We ran LC-ωPBE-D3(BJ)/SMD//B3LYP-D4 on the aqueous cleavage of the Si-Si bond of Si(SiH3)(OH)2-SiH3 (a cluster model of silicon) by water (helped by ethylenediamine) (3 further explicit waters, etchant at 1 mol/L, an alternative to the lowest path found, associative path) (remark: this method missed its lab check) and found that its ΔG‡ at 25 °C (maximum rise in G from the reactants or any prior minimum) is 60.8 kJ mol⁻¹.

When the aqueous oxidation of the Si-Si bond of Si(SiH3)(CH3)(OH)-SiH3 (a cluster model of silicon with carbon) by peracetic acid (3 further explicit waters, etchant at 1 mol/L, an alternative to the lowest path found, multistep oxidation) is calculated with PBE0-D3(BJ)/SMD//B3LYP-D4 (remark: this method missed its lab check), the ΔG‡ at 25 °C (maximum rise in G from the reactants or any prior minimum) is 100.7 kJ mol⁻¹.

We ran ωB97M-V/SMD//B3LYP-D4 on the breaking of the P–O linkage by the HF2⁻ ion in water for phosphosilicate glass modeled as the PO(OH)2-OSi(OH)3 cluster (associative pathway, 3 additional explicit waters, etchant concentration 1 mol/L) (remark: this method missed its lab check) and found that its ΔG‡ at 25 °C (maximum rise in G from the reactants or any prior minimum) is 101.3 kJ mol⁻¹, its log10(k_Eyring/s⁻¹) per bond at 25 °C with 1 mol/L etchant is -5.0 and its per-bond log_10(k_TST/L mol⁻¹ s⁻¹) at 25 °C in the dilute limit is -0.4.

When the aqueous cleavage of the Si-H bond of Si(SiH3)(NH2)(OH)-H (a cluster model of silicon with nitrogen) by water (in neat water with 3 additional explicit waters, associative route) is calculated with PBE0-D3(BJ)/SMD//B3LYP-D4 (remark: this method missed its lab check; probably overstates the barrier, as another protonated group would leave first), the ΔG‡ at 25 °C (maximum rise in G from the reactants or any prior minimum) is 75.0 kJ mol⁻¹ and the log10 of the Eyring rate constant per bond (s⁻¹) in pure water at 25 °C is -0.4.

When the aqueous cleavage of the Si-O bond of Si(CH3)-O at a corner of the cage Si4O6, whose other corners bear H (a cluster model of a low-k organosilicate) by HF (3 further explicit waters, etchant at 1 mol/L, associative path) is calculated with PBE0-D3(BJ)/SMD//B3LYP-D4 (remark: this method missed its lab check), the ΔG‡ at 25 °C (maximum rise in G from the reactants or any prior minimum) is 60.5 kJ mol⁻¹ and the log10(k_Eyring/s⁻¹) per bond at 25 °C with 1 mol/L etchant is 2.2.

When Si-Si oxidation in the Si(SiH3)2(OH)-SiH3 silicon cluster model by H2O2(aq) (etchant conc. 1 M, 2 added explicit waters, alternate to the lowest path located, single-step oxidation mechanism) is calculated with DLPNO-CCSD(T)/CBS//B3LYP-D4 plus ωB97M-V/SMD solvation (remark: this method missed its lab check), the ΔG‡ at 25 °C (maximum rise in G from the reactants or any prior minimum) is 112.5 kJ mol⁻¹.

We ran LC-ωPBE-D3(BJ)/SMD//B3LYP-D4 on Si–H bond scission by OH⁻(aq) in the Si(OSiH3)2(SiH3)–H cluster representing the native oxide of Si (associative pathway, 3 additional explicit waters, etchant concentration 1 mol/L) (remark: this method missed its lab check) and found that its ΔG‡ at 25 °C (maximum rise in G from the reactants or any prior minimum) is 43.1 kJ mol⁻¹ and its log10(k_Eyring/s⁻¹) per bond at 25 °C with 1 mol/L etchant is 5.2.

When the aqueous cleavage of the Ge-O bond of Ge(GeH3)3-OGeH3 (a cluster model of germanium's native oxide) by OH⁻ (associative pathway, 3 additional explicit waters, etchant concentration 1 mol/L) is calculated with PBE0-D3(BJ)/SMD//B3LYP-D4 (remark: this method missed its lab check; rough, as its top isn't a saddle), the ΔG‡ at 25 °C (maximum rise in G from the reactants or any prior minimum) is 39.5 kJ mol⁻¹ and the log10(k_Eyring/s⁻¹) per bond at 25 °C with 1 mol/L etchant is 5.9.

When the wet-etch step in which NH3 in water breaks the Ga-N bond of the GaN cluster model Ga(OH)2(H2O)-NHGa(OH)2(H2O) (3 additional explicit H₂O, etchant at 1 mol L⁻¹, path starting with binding of the new group at the metal center) is calculated with ωB97M-V/C-PCM//B3LYP-D4 (remark: this method missed its lab check; the metal has fewer neighbors than in many solids, so may react far more easily than its film; the metal may hold too few waters; ωB97M-V's barriers on metals are below measured ones; forms with a further bridge, which can be much lower, were left out), the ΔG‡ at 25 °C (maximum rise in G from the reactants or any prior minimum) is 54.5 kJ mol⁻¹ and the log10(k_Eyring/s⁻¹) per bond at 25 °C with 1 mol/L etchant is 3.3.

When the wet-etch step in which aqueous OH⁻ breaks the Si-Ge bond of the SiGe cluster model Si(GeH3)F2-GeH3 (associative pathway, 3 additional explicit waters, etchant concentration 1 mol/L) is calculated with LC-ωPBE-D3(BJ)/SMD//B3LYP-D4 (remark: this method missed its lab check; rough, as its top isn't a saddle; ωB97M-V's barriers for Ge and SiGe are far above those from measured etch rates), the ΔG‡ at 25 °C (maximum rise in G from the reactants or any prior minimum) is 44.8 kJ mol⁻¹ and the log10(k_Eyring/s⁻¹) per bond at 25 °C with 1 mol/L etchant is 4.9.

We ran ωB97M-V/C-PCM//B3LYP-D4 on the aqueous cleavage of the Si-O bond of Si(OH)3-OSiF3 (a cluster model of SiO2) by HF with H3O⁺ (3 further explicit waters, etchant at 1 mol/L, its parts already together, associative path) (remark: this method missed its lab check) and found that its ΔG‡ at 25 °C (maximum rise in G from the reactants or any prior minimum) is 57.7 kJ mol⁻¹ and its log10 of the reaction rate per bond in 1/s from the Eyring equation at 25 °C with the preassociated etchant complex at 1 M is 2.7.

When OH⁻-induced rupture of the Si–H bond of SiH3-H in aqueous media (extra explicit waters: 3, etchant: 1 M, mechanism: associative, path: alternative to the lowest found) is calculated with ωB97M-V/SMD//B3LYP-D4 (remark: this method missed its lab check), the ΔG‡ at 25 °C (maximum rise in G from the reactants or any prior minimum) is 77.8 kJ mol⁻¹.

We ran LC-ωPBE-D3(BJ)/SMD//B3LYP-D4 on the aqueous cleavage of the Ge-H bond of GeH(GeH3)2-H (a cluster model of germanium) by HF2⁻ (2 further explicit waters, etchant at 1 mol/L, direct path with no adduct) (remark: this method missed its lab check; ωB97M-V's barriers for Ge and SiGe are far above those from measured etch rates) and found that its ΔG‡ at 25 °C (maximum rise in G from the reactants or any prior minimum) is 138.4 kJ mol⁻¹ and its log10(k_Eyring/s⁻¹) per bond at 25 °C with 1 mol/L etchant is -11.5.

When the aqueous cleavage of the Si-F bond of SiH2(SiH3)-F (a cluster model of silicon after a halogen's etch) by water (helped by HF) (3 further explicit waters, etchant at 1 mol/L, associative path) is calculated with DLPNO-CCSD(T)/CBS//B3LYP-D4 plus ωB97M-V/SMD solvation (remark: this method missed its lab check), the ΔG‡ at 25 °C (maximum rise in G from the reactants or any prior minimum) is 72.3 kJ mol⁻¹ and the log10(k_Eyring/s⁻¹) per bond at 25 °C with 1 mol/L etchant is 0.1.

When Si–Cl cleavage of Si(OH)3-Cl by F⁻ (in water) (associative pathway, 3 additional explicit waters, etchant concentration 1 mol/L) is calculated with DLPNO-CCSD(T)/CBS//B3LYP-D4 plus ωB97M-V/SMD solvation (remark: this method missed its lab check), the ΔG‡ at 25 °C (maximum rise in G from the reactants or any prior minimum) is 29.4 kJ mol⁻¹ and the log10(k_Eyring/s⁻¹) per bond at 25 °C with 1 mol/L etchant is 7.6.

We ran LC-ωPBE-D3(BJ)/SMD//B3LYP-D4 on the oxidative attack of H2O2 on the Si–Ge bond of the SiH2(OH)–Ge(SiH3)3 cluster model of SiGe in water (explicit solvation by 3 extra H2O, etchant conc. 1 M, nonconcerted oxidation, alternate mechanism to the lowest found) (remark: this method missed its lab check; ωB97M-V's barriers for Ge and SiGe are far above those from measured etch rates) and found that its ΔG‡ at 25 °C (maximum rise in G from the reactants or any prior minimum) is 117.1 kJ mol⁻¹.

We ran LC-ωPBE-D3(BJ)/SMD//B3LYP-D4 on the aqueous cleavage of the Ti-N bond of Ti(OOH)(OH)2-NHTi(OH)3 (a cluster model of titanium nitride in peroxide) by HF (3 further explicit waters, etchant at 1 mol/L, a path on which the metal first binds the new group) (remark: this method missed its lab check; the metal has fewer neighbors than in many solids, so may react far more easily than its film; the metal may hold too few waters; ωB97M-V's barriers on metals are below measured ones; forms with a further bridge, which can be much lower, were left out) and found that its ΔG‡ at 25 °C (maximum rise in G from the reactants or any prior minimum) is 38.7 kJ mol⁻¹ and its log10(k_Eyring/s⁻¹) per bond at 25 °C with 1 mol/L etchant is 6.0.

We ran PBE0-D3(BJ)/SMD//B3LYP-D4 on Si–Si bond rupture in aqueous medium with OH⁻ as the etching species (silicon represented by the cluster Si(SiH3)F2–SiH3) (associative pathway, 3 additional explicit waters, etchant concentration 1 mol/L) (remark: this method missed its lab check) and found that its ΔG‡ at 25 °C (maximum rise in G from the reactants or any prior minimum) is 41.2 kJ mol⁻¹ and its log10(k_Eyring/s⁻¹) per bond at 25 °C with 1 mol/L etchant is 5.6.

When the wet-etch step in which HF in water breaks the In-P bond of the InP cluster model InCl2(H2O)-PH2 (3 additional explicit H₂O, etchant at 1 mol L⁻¹, path starting with binding of the new group at the metal center) is calculated with LC-ωPBE-D3(BJ)/SMD//B3LYP-D4 (remark: this method missed its lab check; the metal has fewer neighbors than in many solids, so may react far more easily than its film; the metal may hold too few waters; ωB97M-V's barriers on metals are below measured ones), the ΔG‡ at 25 °C (maximum rise in G from the reactants or any prior minimum) is 49.5 kJ mol⁻¹ and the log10(k_Eyring/s⁻¹) per bond at 25 °C with 1 mol/L etchant is 4.1.

We ran LC-ωPBE-D3(BJ)/SMD//B3LYP-D4 on the aqueous cleavage of the Si-P bond of SiH2(OH)-PH2 (a cluster model of phosphorus-doped silicon) by OH⁻ (3 further explicit waters, etchant at 1 mol/L, associative path) (remark: this method missed its lab check) and found that its ΔG‡ at 25 °C (maximum rise in G from the reactants or any prior minimum) is 56.9 kJ mol⁻¹ and its log10(k_Eyring/s⁻¹) per bond at 25 °C with 1 mol/L etchant is 2.8.

When the reaction of H2F3⁻ with GeH(GeH3)2-H (a germanium cluster model) in water that breaks the Ge–H bond (microsolvated by 3 additional H2O, c(etchant) = 1 mol/L, direct path without an adduct) is calculated with ωB97M-V/C-PCM//B3LYP-D4 (remark: this method missed its lab check; ωB97M-V's barriers for Ge and SiGe are far above those from measured etch rates), the ΔG‡ at 25 °C (maximum rise in G from the reactants or any prior minimum) is 142.8 kJ mol⁻¹ and the log10(k_Eyring/s⁻¹) per bond at 25 °C with 1 mol/L etchant is -12.2.

When the aqueous cleavage of the Si-O bond of Si(OH)3-OSiH3 (a cluster model of SiO2) by F⁻ (4 further explicit waters, etchant at 1 mol/L, associative path) is calculated with ωB97M-V/SMD//B3LYP-D4 (remark: this method missed its lab check), the ΔG‡ at 25 °C (maximum rise in G from the reactants or any prior minimum) is 55.7 kJ mol⁻¹, the log10(k_Eyring/s⁻¹) per bond at 25 °C with 1 mol/L etchant is 3.0 and the per-bond log_10(k_TST/L mol⁻¹ s⁻¹) at 25 °C in the dilute limit is 3.0.

We ran PBE0-D3(BJ)/SMD//B3LYP-D4 on the aqueous cleavage of the Si-Si bond of Si(OH)3-SiH2OH (a cluster model of silicon) by F⁻ (3 further explicit waters, etchant at 1 mol/L, associative path) (remark: this method missed its lab check; a lower path may exist) and found that its ΔG‡ at 25 °C (maximum rise in G from the reactants or any prior minimum) is 61.7 kJ mol⁻¹ and its log10(k_Eyring/s⁻¹) per bond at 25 °C with 1 mol/L etchant is 2.0.

When the aqueous-phase oxidation of GeH2(SiH3)-SiH3 (a cluster representing SiGe) at the Ge-Si bond by the ClO⁻ ion (explicit solvation by 3 extra H2O, etchant conc. 1 M, nonconcerted oxidation, alternate mechanism to the lowest found) is calculated with PBE0-D3(BJ)/SMD//B3LYP-D4 (remark: this method missed its lab check; ωB97M-V's barriers for Ge and SiGe are far above those from measured etch rates), the ΔG‡ at 25 °C (maximum rise in G from the reactants or any prior minimum) is 53.3 kJ mol⁻¹.

When neutral Si–O bond hydrolysis in Si(OH)3–OSi(OH)3 (SiO2 cluster model) in water (in neat water with 2 additional explicit waters, associative route) is calculated with PBE0-D3(BJ)/SMD//B3LYP-D4 (remark: this method missed its lab check), the ΔG‡ at 25 °C (maximum rise in G from the reactants or any prior minimum) is 90.4 kJ mol⁻¹ and the log10 of the Eyring rate constant per bond (s⁻¹) in pure water at 25 °C is -3.0.

When Si-Si oxidation in the Si(OH)3-SiH3 silicon cluster model by H2O2(aq) (with 2 extra water molecules treated explicitly, 1 mol L⁻¹ etchant, oxidation via a multistep mechanism) is calculated with ωB97M-V/SMD//B3LYP-D4 (remark: this method missed its lab check), the ΔG‡ at 25 °C (maximum rise in G from the reactants or any prior minimum) is 94.8 kJ mol⁻¹, the log10(k_Eyring/s⁻¹) per bond at 25 °C with 1 mol/L etchant is -3.8 and the per-bond log_10(k_TST/L mol⁻¹ s⁻¹) at 25 °C in the dilute limit is -3.8.

We ran PBE0-D3(BJ)/SMD//B3LYP-D4 on the aqueous oxidation of the Ge-Ge bond of GeF3-GeH3 (a cluster model of germanium) by HO2⁻ (3 further explicit waters, etchant at 1 mol/L, multistep oxidation) (remark: this method missed its lab check; ωB97M-V's barriers for Ge and SiGe are far above those from measured etch rates) and found that its ΔG‡ at 25 °C (maximum rise in G from the reactants or any prior minimum) is 85.1 kJ mol⁻¹ and its log10(k_Eyring/s⁻¹) per bond at 25 °C with 1 mol/L etchant is -2.1.

When the aqueous Si-Si cleavage reaction between HCl and the Si(SiH3)F2-SiH3 cluster model of silicon (1 M pre-complexed etchant, +3 explicit H2O, associative route) is calculated with ωB97M-V/C-PCM//B3LYP-D4 (remark: this method missed its lab check), the ΔG‡ at 25 °C (maximum rise in G from the reactants or any prior minimum) is 123.6 kJ mol⁻¹ and the log10 of the reaction rate per bond in 1/s from the Eyring equation at 25 °C with the preassociated etchant complex at 1 M is -8.9.

We ran PBE0-D3(BJ)/SMD//B3LYP-D4 on Si-C bond scission in Si(OH)3-CH3 (low-k SiCOH cluster model) by aqueous OH⁻ in the presence of N(CH3)4⁺ (1 M pre-complexed etchant, +3 explicit H2O, associative route) (remark: this method missed its lab check; B3LYP-D4 and ωB97M-V disagree, so the saddle may be misplaced) and found that its ΔG‡ at 25 °C (maximum rise in G from the reactants or any prior minimum) is 131.0 kJ mol⁻¹ and its log10 of the reaction rate per bond in 1/s from the Eyring equation at 25 °C with the preassociated etchant complex at 1 M is -10.2.

We ran r²SCAN-D4/SMD//B3LYP-D4 on aqueous-phase Si–O bond scission by HF + H3O⁺ in the SiO2 model cluster Si(OSiH3)F2-OSiH3 (1 M pre-complexed etchant, +3 explicit H2O, associative route) (remark: this method missed its lab check) and found that its ΔG‡ at 25 °C (maximum rise in G from the reactants or any prior minimum) is 50.1 kJ mol⁻¹ and its log10 of the reaction rate per bond in 1/s from the Eyring equation at 25 °C with the preassociated etchant complex at 1 M is 4.0.

When Si–Si scission by aqueous N(CH3)4⁺/OH⁻ in SiH2(SiH3)-SiH3 (Si cluster model) (1 M pre-complexed etchant, +3 explicit H2O, associative route) is calculated with LC-ωPBE-D3(BJ)/SMD//B3LYP-D4 (remark: this method missed its lab check), the ΔG‡ at 25 °C (maximum rise in G from the reactants or any prior minimum) is 69.4 kJ mol⁻¹ and the log10 of the reaction rate per bond in 1/s from the Eyring equation at 25 °C with the preassociated etchant complex at 1 M is 0.6.

When Si-F bond cleavage in SiH(SiH3)2-F (cluster model of halogen-etched Si) by aqueous OH⁻ (associative pathway, 3 additional explicit waters, etchant concentration 1 mol/L) is calculated with LC-ωPBE-D3(BJ)/SMD//B3LYP-D4 (remark: this method missed its lab check; rough, as its top isn't a saddle), the ΔG‡ at 25 °C (maximum rise in G from the reactants or any prior minimum) is 37.8 kJ mol⁻¹ and the log10(k_Eyring/s⁻¹) per bond at 25 °C with 1 mol/L etchant is 6.2.